## Sr2AuTe [Cmcm]
r²SCAN+rVV10 results
σ<sub>abs</sub>/V for a small spherical nanoparticle in water at λ = 400–700 nm: 9.9 μm²/μm³
σ<sub>abs</sub>/V for a small spherical nanoparticle in water at λ = 700–1350 nm: 16 μm²/μm³